{"compound": "Ag1 Ca5 Rh2", "space_group": "No. 140", "method": "r2SCAN", "cell volume per atom [Å³/atom]": 26.4}
{"compound": "Cu1 Ga5", "space_group": "No. 65", "method": "r2SCAN", "reflectivity (450 nm) [%]": 84, "reflectivity (550 nm) [%]": 84, "reflectivity (633 nm) [%]": 83, "reflectivity (650 nm) [%]": 82}
{"compound": "Al8 Ni1 Y2", "space_group": "No. 123", "method": "r2SCAN", "cell volume per atom [Å³/atom]": 17.9}
{"compound": "La2TiGe6", "space_group": "Fm-3m", "method": "r2SCAN", "formation energy per atom [eV per atom]": -0.55}
{"compound": "NaCmTe2", "space_group": "R-3m", "method": "r2SCAN+rVV10 shifted to the HSE06 gap", "n(0)": 2.69, "optical permittivity ε_opt": 7.25, "589 nm refractive index": 3.19, "double refraction at long wavelengths": 0.218, "Δn(589 nm)": 0.637, "E_onset (direct absorption, α = 1/μm) [eV]": 2.07}
{"compound": "ordered Mg0.2Hg0.8S", "space_group": "No. 156", "method": "r2SCAN+rVV10", "electron effective mass [mₑ]": 0.07}
{"compound": "Bi2 Cs2 Rb1 Tl1", "space_group": "No. 72", "method": "r2SCAN+rVV10 shifted to the HSE06 gap", "index of refraction along a at a wavelength of 589 nm": 3.41, "nb(589 nm)": 2.92, "refractive index nc at 589 nm": 4.83}
{"compound": "C18H16Cl2N4O2S2", "space_group": "No. 2", "method": "r2SCAN+rVV10", "C45 [GPa]": -1.0, "C46 [GPa]": -1.5, "C56 [GPa]": 2.7}
{"compound": "Pd1 Sn1 Te3", "space_group": "No. 12", "method": "r2SCAN+rVV10", "B/G ratio": 2.01, "longitudinal elastic wave velocity (vl) [km s⁻¹]": 2.59, "S-wave velocity VS [km s⁻¹]": 1.42, "Debye sound velocity vD [km s⁻¹]": 1.58, "Debye characteristic temperature [K]": 147, "minimum lattice thermal conductivity [W/mK]": 0.30}
{"compound": "Ca3 H2 In1", "space_group": "No. 63", "method": "r2SCAN", "number of electrons in occupied 5s states per In atom": 1.6, "occupied In 5s band center relative to the Fermi level [eV]": -4.89, "number of electrons in occupied 5p states per In atom": 3.5, "occupied In 5p band center relative to the Fermi level [eV]": -0.81, "number of electrons in occupied 1s states per H atom": 1.7, "occupied H 1s band center relative to the Fermi level [eV]": -4.29}
{"compound": "C8H9NO", "space_group": "No. 2", "method": "r2SCAN + SOC", "valence-band spin splitting Δv [meV]": 0.00, "linear-in-k valence-band spin-splitting parameter [eV Å]": 0.00, "conduction-band spin splitting Δc [meV]": 0.00, "coefficient α of the linear-in-k spin splitting in the conduction band [eV Å]": 0.00}
{"compound": "Au2 Ce1 Eu1", "space_group": "No. 11", "method": "r2SCAN", "number of electrons in occupied 4f states per Eu atom": 6.9, "occupied Eu 4f band center relative to the Fermi level [eV]": -0.40, "number of electrons in occupied 5d states per Au atom": 9.6, "occupied Au 5d band center relative to the Fermi level [eV]": -4.96}
{"compound": "C13H13N3O2", "space_group": "No. 4", "method": "r2SCAN+rVV10", "number of electrons in occupied 2p states per N atom": 3.0, "occupied N 2p band centre relative to the VBM [eV]": -5.30}
{"compound": "Br6 Np1 Sr1 Tl1", "space_group": "No. 163", "method": "r2SCAN+U", "cell volume per atom [Å³/atom]": 40.2}
{"compound": "Hf5 P2 Te4", "space_group": "No. 166", "method": "r2SCAN+rVV10", "plasma frequency ωp [eV]": 2.11, "root-mean-square Fermi velocity [×10⁵ m/s]": 3.88, "figure of merit ρ0λ [×10⁻¹⁶ Ω m²]": 52.4, "ωp,min [eV]": 0.91, "maximum plasma energy ħω_p [eV]": 2.50, "electrical resistivity times electron mean free path (ρ·λ) for transport along the best axis [×10⁻¹⁶ Ω m²]": 38.0}
{"compound": "Pd1 Pt3 Rh2", "space_group": "No. 123", "method": "r2SCAN", "magnitude of ms(Rh) with SOC [μB]": 0.70}